First-principles data

| Formula | Space group | System | Method | Remark | Result |
|---|---|---|---|---|---|
| CdHgSTe | Pmm2 | - | r2SCAN meta-GGA | without LO-TO splitting | highest zone-center phonon 236 cm⁻¹ |
| Lu2IClBr4 | P1 | on the lattice of In2IClBr4 | TASK | - | calculated band gap 4.80 eV |
| delafossite AgAlO2 | R-3m | +1.5% biaxial strain in the (10-10) plane | PET-MAD-S 1.6 (machine-learned potential) | - | energy relative to the unstrained cell 6.123 meV/atom; mean in-plane stress, positive in tension 5.725 GPa |
| ScInSb2S6 | R3m | biaxially strained by +3% in the (0001) plane | rMS-RPBEl | - | calculated smallest direct gap 0.785 eV |
| Ba2CaB2O6 | R-3m | - | GGA-PBEsol | - | electron effective mass 0.50 electron masses |
| Ti2Si | P-62m | - | PBEsol+DMFT | - | largest lasting moment of a d shell in the paramagnet 0.137 μB; largest instantaneous moment of a d shell 1.647 μB; mass enhancement of the quasiparticles 1.192 |
| BeZn4Se3Te2 | Imm2 | -1% uniaxial strain along [010] | r2SCAN meta-GGA | - | longest distance from Zn to its first shell of neighbours 2.604 Å; mean transverse strain 0.272 % |
| ε-InSe | - | +1.5% strain applied along the [11-20] axis | DFT-LDA | - | volume 28.1 Å³ per atom |